DFT results

At the RPBE//rev-vdW-DF2 level, the loss of one H atom from adsorbed C2H2 to the Mo(110) surface, leaving CHC* and H*, at an oxygen precoverage of 10.7 atoms per nm² (surface cell area 1.12 nm²) (remark: the layer rearranges into a lower form than its reference; the layer has a lower arrangement that the search missed; the layer rearranges into a higher form than its reference, and a lower one may exist) shows a reverse activation energy relative to the separately adsorbed products of 0.96 eV.